Computed values

Within r2SCAN, Sr2Ca2SiGeO8 [C2, monoclinic] (remark: doubtful) is found to have a reciprocal of the direction-averaged inverse hole effective mass of 2.016 m_0.
Within LAK, Na2SeI4 [I4/mmm, tetragonal] is found to have a reciprocal of the direction-averaged inverse hole effective mass of 1.555 m_0.
Al2AsSb [P3m1] was studied in PBEsol+D3, where its reciprocal of the direction-averaged inverse hole effective mass equals 0.225 m_0.
Tl3CO3F [P63/m, hexagonal] was studied in PBEsol, where its reciprocal of the direction-averaged inverse hole effective mass equals 1.913 m_0, its isotropic shear modulus μ (Hill approximation) equals 6.65 GPa, its Young's modulus E in the Hill approximation equals 18.25 GPa, its second-order elastic constant C11 equals 50.76 GPa, its second-order elastic constant C12 equals 17.89 GPa and its second-order elastic constant C13 equals 12.67 GPa.
RbAg2H2F [I4/mmm] was studied in PBEsol, where its reciprocal of the direction-averaged inverse hole effective mass equals 0.155 m_0.
Within PBEsol, Ga4Al2BP7 [R3m, rhombohedral] is found to have a reciprocal of the direction-averaged inverse hole effective mass of 0.261 m_0, an isotropic shear modulus μ (Hill approximation) of 52.60 GPa, a Young's modulus E in the Hill approximation of 132.3 GPa, a second-order elastic constant C11 of 162.8 GPa and a second-order elastic constant C12 of 56.05 GPa.
Li2Mg2SbP [P4mm] was studied in TASK (remark: doubtful), where its reciprocal of the direction-averaged inverse hole effective mass equals 0.417 m_0.
BeOsSi [I4mm, tetragonal] was studied in r2SCAN, where its reciprocal of the direction-averaged inverse hole effective mass equals 0.298 m_0.
Within LDA, TlCuTe [P4/nmm, tetragonal] (remark: doubtful: it relaxed to a cell whose proportions differ from the given one's by over 8%) is found to have a reciprocal of the direction-averaged inverse hole effective mass of 0.449 m_0.
NaBaTeF [P4/nmm, tetragonal] was studied in r²SCAN+D3(BJ)-ATM (remark: doubtful), where its reciprocal of the direction-averaged inverse hole effective mass equals 0.805 m_0.
AgIn2AlF6 [Fm-3m, cubic] was studied in WC, where its reciprocal of the direction-averaged inverse hole effective mass equals 2.218 m_0.
Within PBEsol, MnZn3Se4 [P-43m, cubic] is found to have a reciprocal of the direction-averaged inverse hole effective mass of 0.745 m_0, an isotropic shear modulus μ (Hill approximation) of 22.47 GPa, a Young's modulus E in the Hill approximation of 55.06 GPa, a second-order elastic constant C11 of 59.47 GPa, a second-order elastic constant C12 of 20.29 GPa and a second-order elastic constant C44 of 24.63 GPa.
CuYGeS4 [I-4, tetragonal] was studied in PBEsol, where its reciprocal of the direction-averaged inverse hole effective mass equals 1.511 m_0, its isotropic shear modulus μ (Hill approximation) equals 21.82 GPa, its Young's modulus E in the Hill approximation equals 54.62 GPa, its second-order elastic constant C11 equals 92.50 GPa and its second-order elastic constant C12 equals 32.31 GPa.
Li2YBiTe4 [P2/m] was studied in AM05, where its reciprocal of the direction-averaged inverse hole effective mass equals 0.265 m_0.
KH2I [Pmmn, orthorhombic] was studied in r²SCAN+D3(BJ), where its reciprocal of the direction-averaged inverse hole effective mass equals 1.481 m_0.
AuPSeS [P1, triclinic] was studied in r²SCAN+D3(BJ) (remark: doubtful), where its reciprocal of the direction-averaged inverse hole effective mass equals 0.803 m_0.
Within LDA, Ca2YAgSe4 [P2/m, monoclinic] is found to have a reciprocal of the direction-averaged inverse hole effective mass of 0.464 m_0.
SrPdBi2O6 [R3, rhombohedral] was studied in r²SCAN+D3(BJ)-ATM, where its reciprocal of the direction-averaged inverse hole effective mass equals 3.961 m_0.
Within PBEsol, KAlSi [P-6m2, hexagonal] (remark: doubtful: the gap is so narrow that the bands may be inverted) is found to have a reciprocal of the direction-averaged inverse hole effective mass of 0.452 m_0.
NaGeCl3 [R3c] was studied in PBEsol, where its reciprocal of the direction-averaged inverse hole effective mass equals 0.696 m_0, its isotropic shear modulus μ (Hill approximation) equals 4.44 GPa, its Young's modulus E in the Hill approximation equals 11.18 GPa, its second-order elastic constant C11 equals 15.15 GPa and its second-order elastic constant C12 equals 7.53 GPa.
Sr2AsPS6 [R3] was studied in mBEEF, where its reciprocal of the direction-averaged inverse hole effective mass equals 1.438 m_0.
Mg4SiGe3N8 [P1] was studied in optB88-vdW, where its reciprocal of the direction-averaged inverse hole effective mass equals 1.820 m_0.
Within r2SCAN, ZnInAlSeTe3 [P1, triclinic] is found to have a reciprocal of the direction-averaged inverse hole effective mass of 0.329 m_0.
HfGeO4 [Cmmm, orthorhombic] was studied in PBEsol, where its reciprocal of the direction-averaged inverse hole effective mass equals 1.647 m_0, its isotropic shear modulus μ (Hill approximation) equals 114.2 GPa, its Young's modulus E in the Hill approximation equals 293.4 GPa, its Poisson's ratio (Voigt–Reuss–Hill average) equals 0.284 and its polycrystalline longitudinal sound velocity equals 6.905 km/s.
Within r2SCAN, PbZnTe2 [P-4m2, tetragonal] is found to have a reciprocal of the direction-averaged inverse hole effective mass of 0.504 m_0.
Sc3Al2GaN6 [P3m1, trigonal] was studied in PBEsol, where its reciprocal of the direction-averaged inverse hole effective mass equals 4.184 m_0, its isotropic shear modulus μ (Hill approximation) equals 60.68 GPa, its Young's modulus E in the Hill approximation equals 161.7 GPa, its second-order elastic constant C11 equals 266.7 GPa and its second-order elastic constant C12 equals 124.9 GPa.
Within r2SCAN, AgAu2PS4 [I-42m, tetragonal] (remark: doubtful) is found to have a reciprocal of the direction-averaged inverse hole effective mass of 1.304 m_0.
Within LAK, ZrSi2C3 [Pmm2, orthorhombic] is found to have a reciprocal of the direction-averaged inverse hole effective mass of 0.838 m_0.
Ca2CdSeO6 [R-3, rhombohedral] was studied in PBEsol (remark: doubtful), where its reciprocal of the direction-averaged inverse hole effective mass equals 2.484 m_0.
Tl2NbIO6 [R3m] was studied in r2SCAN, where its reciprocal of the direction-averaged inverse hole effective mass equals 0.785 m_0 and its highest phonon frequency at q = 0 for the cell used in the calculation equals 862.6 1/cm.
KGaF3 [P-1] was studied in PBEsol (remark: doubtful), where its reciprocal of the direction-averaged inverse hole effective mass equals 4.239 m_0.
ScAgO2 [P63/mmc, hexagonal] was studied in r2SCAN, where its reciprocal of the direction-averaged inverse hole effective mass equals 1.598 m_0.